Computed values

Compound	Case	Functional	Computed VBM–CBM gap [eV]	expt.
tetragonal Nb$_4$N$_3$	+1.5% strain along [110], no Poisson relaxation	DFT-PBEsol	0.00	unstrained Nb4N3 (tetragonal, I4/mmm): band gap 0 eV (a metal, no gap)